First-principles data

Crystal & Space group & Theory & Remark & Mean electron effective mass [m_e] \\
\hline
K$_{2}$HOCl & P2$_{1}$/m, #11 & r²SCAN+D4 & - & 0.47 \\
SrZnSO5 & C2/c & HISS & - & 0.41 \\
KSrRhF$_{6}$ & P312, #149 & DFT (r2SCAN) & doubtful & 4.50 \\
NaCaSeCl & R3m, #160 & DFT (PBEsol) & - & 0.33 \\